crystal; space group; functional; remark; formation energy [eV per atom]
Co₄NbRu; F4̄3m; PET-OMat-S (machine-learned potential); -; -0.07
Pb₂SnTe₄Zn; P2/m; SevenNet-l3i5 (machine-learned potential); -; -0.29
PbPo; F-43m; SCAN+rVV10; -; 0.05
Cu₇Fe; Fm3̄m; vdW-DF2; "not the ground state; doubtful: it includes the strain energy of another functional's geometry"; 0.18